Computed values

Bi₄Pt₃NiTi₃ [Cm]
functional: DFT-HSE06
Pt–neighbour distance averaged over the 7 closest atoms: 2.694 Å
Ni–neighbour distance averaged over the 7 closest atoms: 2.604 Å